Computed values

MgSnGe2O6 in C2/c, (001) surface, 5.4 Å film | HISS | CBM depth below vacuum: 2.21 eV
tetragonal NiIr3Si2 in P-4m2, #115, neutral Ni-site vacancy, vs. pure elements, 24 atoms/cell | DFT-LDA (remark: doubtful: it includes the strain energy of another functional's geometry) | ΔE_f: 1.88 eV
orthorhombic Zr4SiC2 in Cmcm, #63 | rev-vdW-DF2 (remark: doubtful: it includes the strain energy of another functional's geometry) | formation enthalpy: -0.88 eV/atom
tetragonal NiMoNb3Ti in I4/mmm, #139 | r2SCAN+rVV10 | V/N: 16.0 Å^3/atom
(110) tetragonal AuKC2 surface in P4/mmm, #123, t_film = 9.0 Å | HSE06 hybrid DFT | calculated VBM–CBM gap: 2.88 eV
tetragonal InPt2ScSr in I-4m2, #119, Nb substitutional on Sc, site fraction 1/5 | r2SCAN meta-GGA | mean density of states in a window of roughly ±0.4 eV centred on E_F: 0.656 states/eV per atom
(100) monoclinic Mo5Sc surface in C2/m, #12, t_film = 9.6 Å | r2SCAN meta-GGA | mean density of states in a window of roughly ±0.2 eV centred on E_F: 0.998 states/eV per atom
rhombohedral Ga2AgAu4La in R-3m, #166, neutral Ga antisite on the Ag site, simulation box of 32 atoms | DFT (PBEsol) | mean density of states in a window of roughly ±0.4 eV centred on E_F: 0.368 states/eV per atom